Simulation summary

ZrSSe (Pnma), point defect F_i[0], 24 atoms per supercell by DFT-HSE06 -> calculated gap between filled and empty levels 0.000 eV
M'-YTaO4 (P2/c), Ir substituting for Ta, 1 in 4 by DD-r²SCANH -> calculated gap between filled and empty levels 2.462 eV, net spin moment of the cell 2 μB, largest spin moment on one atom 0.962 μB
Na6Np2O7N (Cmmm), close pair by HISS -> calculated gap between filled and empty levels 0.599 eV, net spin moment of the cell 6 μB, largest spin moment on one atom 1.750 μB
CN5H4Cl (Cc), point defect Te_Cl, 1 in every 4 substituted by DSH -> calculated gap between filled and empty levels 3.253 eV, net spin moment of the cell 1 μB, largest spin moment on one atom 0.291 μB
AlGa4InSb6 (Pm), point defect Al_Sb[0] (site 5 of 6), 24 atoms per supercell by DFT-PBEsol -> calculated gap between filled and empty levels 0.000 eV
Ga4NPAs2 (P-4m2), point defect Ge_As, 1 in every 8 substituted by DFT-r2SCAN -> calculated gap between filled and empty levels 0.000 eV
Zn3CdS4 (P-4m2), point defect Sb_Zn (site 1 of 2), 1 in every 12 substituted by DFT-HSE06 -> calculated gap between filled and empty levels 0.814 eV, net spin moment of the cell 1 μB, largest spin moment on one atom 0.306 μB
Ta2Nb5N7 (P-6m2), C substituting for N (site 3 of 4), 4.76% C by DFT-HSE06 -> calculated gap between filled and empty levels 0.000 eV
GeSi2 (Fmmm), point defect In_Ge (next to 2 Ge and 2 Si), 1 in every 12 substituted by DFT-r2SCAN -> calculated gap between filled and empty levels 0.000 eV
Pb8Se5Te3 (R-3m), point defect V_Se[0] (site 3 of 3), 48 atoms per supercell by DFT (LDA) -> calculated gap between filled and empty levels 0.193 eV
SnPb4Se2Te3 (C2/m), point defect Bi_Te (site 2 of 2), 1 in every 9 substituted by DFT-HSE06 -> calculated gap between filled and empty levels 0.000 eV
Zr3S4Se2 (P-3m1), point defect V_Zr[0] (next to 6 S), 36 atoms per supercell by r²SCAN+D3(BJ) (remark: doubtful: the moment doesn't fit the electron count, so bands are partly filled on this k-mesh) -> calculated gap between filled and empty levels 0.000 eV